monoclinic HfO₂ (1̄11) twin boundary, Y on Hf site, substituting on the most compressed Hf site, charge -1, one solute atom per 1.32 nm² / r²SCAN (remark: not checked against measurements; no finite-size charge correction; the two grains differ in potential) / ΔE_seg from a substitutional site in bulk HfO₂ (negative = attractive): 0.25 eV